When the 8-formula-unit cell of brookite TiO$_{2}$ with 3 Hf substituted for Ti (one SQS supercell, lattice and ions fully relaxed) is calculated with PBEsol (remark: the same calculation in r2SCAN+rVV10 missed its lab check; these methods wrongly put other TiO2 phases below rutile; the brookite cell's phonons weren't tested), the energy with the rutile phase taken as zero is -37.9 meV per formula unit.
We ran LAK on r2SCAN geometries on a Ga atom (neighbours O at 1.81, 1.85, 1.90 and 2.00 Å; nearest metal Ga at 2.98 Å; 2.03 Å from the defect) at an O vacancy (charge +1; the missing O was bonded to 1 In and 2 Ga; nearest metals Ga at 1.8 Å, Ga at 2.0 Å, In at 2.1 Å, Ga at 3.6 Å and Ga at 3.6 Å) in indium gallium oxide (amorphous, 1 In per 5 Ga) (remark: not checked against measurements; a learned potential made the glass; the isotropic part lacks core polarization; this form is never the stable one in HSE06) and found that its isotropic hyperfine coupling a$_{iso}$ of gallium-69 is 36.7 MHz, its ⁶⁹Ga principal hyperfine coupling (smallest in magnitude) is 29.2 MHz, its ⁶⁹Ga hyperfine principal value (intermediate in magnitude) is 30.0 MHz and its largest-magnitude principal value of the ⁶⁹Ga hyperfine tensor is 50.8 MHz.
When a free-standing [2$\bar{1}$$\bar{1}$0] nanowire (d = 0.61 nm) of Co (P6$_{3}$/mmc, hexagonal) (7-atom repeat unit, axial transport at 300 K) is calculated with RPBE on rescaled PBEsol geometries (remark: not checked against measurements), the ballistic conductance at -0.2 eV relative to the Fermi level is 6.11 G₀, the ballistic conductance at -0.1 eV relative to the Fermi level is 6.30 G₀, the ballistic conductance at +0.1 eV relative to the Fermi level is 6.61 G₀ and the ballistic conductance at +0.2 eV relative to the Fermi level is 6.19 G₀.
We ran ωB97M-V//ωB97X-D3(BJ) on the gas-phase dissociative ionization e⁻ + GaMe(tBu) → GaMe + tBu⁺ + 2 e⁻ (remark: not checked against measurements) and found that its minimum energy thermochemically required for the reaction at 0 K is 7.51 eV.
We ran rev-vdW-DF2//r2SCAN+rVV10 on the etch step O3(g) → 3 O (each on 3 W) (O3 breaking its O-O bond) on bare W(110) (1.13 nm² cell) (remark: not checked against measurements) and found that its reaction energy relative to the separated reactants is -13.89 eV.
We ran ωB97M-V/SMD//B3LYP-D4 on SiF$_{3}$(SiH$_{3}$) + H$_{2}$O$_{2}$ → SiF$_{3}$(OSiH$_{3}$) + H$_{2}$O (in water) (purely implicit solvation in pure water, undissociated molecules at 1 M) (remark: checked against only a few measurements) and found that its Gibbs free energy of reaction at 25 °C is -533.8 kJ/mol and its ΔE$_{elec}$ of reaction is -551.9 kJ/mol.
When oxygen on the tellurium site (O$_{\mathrm{Te}}$) in zinc-blende ZnTe is calculated with HSE06 (remark: spin-orbit coupling matters here, and is left out), the transition level ε(0/2-) measured from the VBM is 1.91 eV and the transition level ε(0/2-) measured down from the CBM is 0.42 eV.
When gaseous SiCl2(OiPr) (name: dichloro(isopropoxo)silicon) is calculated with binary-encounter-Bethe (BEB) theory on Hartree-Fock orbitals with an ωB97M-V threshold (remark: not checked against measurements), the maximum total ionisation cross section by electron impact is 17.5 Å² and the energy of the electron-impact ionisation cross-section maximum is 76 eV.